Calculated properties

According to DFT-r2SCAN, SrCaZnS3 [Cmcm] has a threshold energy for strong absorption (10 per micrometer) of 4.181 eV, a reflectance (589 nm) of 16.47 %, an optical constant n at 589 nm of 2.366, an extinction coefficient κ (λ = 589 nm) of 0.000, an optical constant n at 193 nm of 2.279 and an extinction coefficient κ (λ = 193 nm) of 1.658. According to DFT-r2SCAN, monoclinic IrRhP₄ [Pc] has a threshold energy for strong absorption (10 per micrometer) of 1.633 eV, a reflectance (589 nm) of 44.32 %, an optical constant n at 589 nm of 4.768, an extinction coefficient κ (λ = 589 nm) of 0.991, an optical constant n at 193 nm of 1.959 and an extinction coefficient κ (λ = 193 nm) of 2.440. At the DFT-r2SCAN level, orthorhombic MgAl₂GeN₄ [Amm2] shows a threshold energy for strong absorption (10 per micrometer) of 4.439 eV, a reflectance (589 nm) of 14.61 %, an optical constant n at 589 nm of 2.237, an extinction coefficient κ (λ = 589 nm) of 0.030, an optical constant n at 193 nm of 2.825 and an extinction coefficient κ (λ = 193 nm) of 0.825. According to RS-DDH, tetragonal RbTl₂NbSe₄ [I4̄2m] has a threshold energy for strong absorption (10 per micrometer) of 3.208 eV, a reflectance (589 nm) of 21.24 %, an optical constant n at 589 nm of 2.709, an extinction coefficient κ (λ = 589 nm) of 0.000, an optical constant n at 193 nm of 1.625 and an extinction coefficient κ (λ = 193 nm) of 1.919.